DFT results

* InAl7As7P in Cm, at 2 GPa: GGA-PBEsol (remark: doubtful) me* 0.32 mₑ
* C10H24Cu2N4O8 in P-1, triclinic, pressurized to 2 GPa: LDA (remark: not the ground state; doubtful) me* 2.91 mₑ
* CsF3Sn in R3c, rhombohedral, lattice parameters set to CsPbF3 values: LDA me* 0.91 mₑ
* MgHg2Be2S5 in I-4m2: GGA-PBEsol me* 0.17 mₑ
* CaCdNb4O12 in C2/m: GGA-PBEsol me* 1.47 mₑ
* Cd3S2Se4Zn3 in Pm, monoclinic, +1.6% (001) biaxial strain: GLLB-SC me* 0.12 mₑ
* BeCuGaS3 in Cc, on the lattice of BeCuGaSe3: GGA-PBEsol me* 0.17 mₑ
* WMo2S6, sheet, +4.5% biaxial strain in its plane: GGA-PBEsol me* 0.33 mₑ
* 3R delafossite CuO2Y, +3% (0001) biaxial strain, out-of-plane dimension fixed: GGA-PBEsol (remark: doubtful) me* 0.75 mₑ
* ClGeH3 in Cmc2_1, orthorhombic, pressurized to 2 GPa: r2SCAN+D3(BJ) me* 0.51 mₑ
* BaLaNO in R3m, rhombohedral, -2.4% (0001) biaxial strain: r²SCAN me* 0.59 mₑ
* Ba3GeS4 in P4/mmm, tetragonal: r²SCAN me* 0.28 mₑ
* GeO7Sr3Ti in I4mm, tetragonal, lattice parameters set to Sr3TiSnO7 values: r²SCAN me* 0.70 mₑ
* TlMgSbBr6 in P312, at 2 GPa: GLLB-SC me* 1.05 mₑ
* C13H10N4Te5 in C2, monoclinic, -0.75% (010) biaxial strain: r2SCAN+D3(BJ) (remark: doubtful) me* 3.32 mₑ
* O3SnZn in R32, rhombohedral: GGA-PBEsol me* 0.18 mₑ
* dolomite CaMgC2O6 in R-3: r2SCAN+D3(BJ) me* 1.71 mₑ
* C5H5NO3S in P2_1/c, monoclinic, pressurized to 4 GPa: HSE06+D3(BJ) me* 1.60 mₑ
* BiGaO6W in P312, trigonal: LDA me* 0.64 mₑ
* La2O5Se in Aem2, orthorhombic: r2SCAN+rVV10 (remark: doubtful) me* 2.85 mₑ
* zinc-blende TeZn: GLLB-SC me* 0.09 mₑ; vs measured: electron mass 0.12 m_e (weighted average over directions)
* Br2CsCu in P4/nmm, tetragonal: GGA-PBEsol (remark: doubtful: the result may have an error that comes from the set-up or the analysis) me* 0.31 mₑ
* C16H4Cl4N4 in P-1, triclinic, +0.5% (010) biaxial strain: rVV10 (remark: doubtful) me* 4.53 mₑ
* AlGaK2S4 in C2, monoclinic: r²SCAN me* 0.43 mₑ